Crystal; System; Method; Remark; Result
5-atom Bi cluster on the bare (001) surface of tetragonal, β-Mo2N-type W2N; most stable flat-lying geometry; DFT-PBEsol; the surface is metastable, as it has a lower form; "shortest Bi-Bi distance within the cluster 2.97 Å; shortest distance to a surface W atom 2.88 Å; net Bader charge on the cluster -0.55 e; net Hirshfeld spin moment on the cluster 0.0 μB; adhesion energy against the free cluster frozen in this shape (positive if bound) 16.01 eV"
a 2-atom Bi cluster on monolayer WSe2; lowest flat-lying form; r2SCAN+rVV10; -; "shortest Bi-Bi distance within the cluster 2.67 Å; shortest distance to a surface Se atom 3.71 Å; net Bader charge on the cluster 0.09 e; net Hirshfeld spin moment on the cluster 0.0 μB; adhesion energy against the free cluster frozen in this shape (positive if bound) 0.40 eV"
a 5-atom Bi cluster on bare cubic TaN(100), distorted; lowest heaped or upright form; DFT-PBEsol; a soft, vacancy-free slab, unlike the real crystal; "shortest Bi-Bi distance within the cluster 2.97 Å; shortest distance to a surface N atom 2.79 Å; net Bader charge on the cluster -0.61 e; net Hirshfeld spin moment on the cluster 0.0 μB; adhesion energy against the free cluster frozen in this shape (positive if bound) 6.82 eV"
Bi3 cluster on W(110); most stable flat-lying geometry; r2SCAN+rVV10; -; "shortest Bi-Bi distance within the cluster 3.25 Å; shortest distance to a surface W atom 2.76 Å; net Bader charge on the cluster -0.37 e; net Hirshfeld spin moment on the cluster 0.0 μB; adhesion energy against the free cluster frozen in this shape (positive if bound) 10.27 eV"
Bi_2 on clean AlN(10-10); most stable flat-lying geometry; r2SCAN+rVV10; -; "shortest Bi-Bi distance within the cluster 3.08 Å; shortest distance to a surface N atom 2.31 Å; net Bader charge on the cluster -0.20 e; net Hirshfeld spin moment on the cluster 0.0 μB; adhesion energy against the free cluster frozen in this shape (positive if bound) 3.57 eV"
a 3-atom Bi cluster on bare monoclinic HfO2(-111); lowest flat-lying form; r2SCAN+rVV10; -; "shortest Bi-Bi distance within the cluster 2.92 Å; shortest distance to a surface O atom 2.21 Å; net Bader charge on the cluster 0.16 e; net Hirshfeld spin moment on the cluster 0.6 μB; adhesion energy against the free cluster frozen in this shape (positive if bound) 1.97 eV"
Bi4 cluster on Cu(111); most stable flat-lying geometry; r2SCAN+rVV10; -; "shortest Bi-Bi distance within the cluster 3.11 Å; shortest distance to a surface Cu atom 2.63 Å; net Bader charge on the cluster 0.41 e; net Hirshfeld spin moment on the cluster 0.0 μB; adhesion energy against the free cluster frozen in this shape (positive if bound) 7.44 eV"
Bi_2 supported on Si(100)(2×1)-H, two H per dimer (one on each dimer atom); most stable flat-lying geometry; r2SCAN+rVV10; -; "shortest Bi-Bi distance within the cluster 2.66 Å; shortest distance to a surface H atom 3.10 Å; net Bader charge on the cluster 0.06 e; net Hirshfeld spin moment on the cluster 0.0 μB; adhesion energy against the free cluster frozen in this shape (positive if bound) 0.28 eV"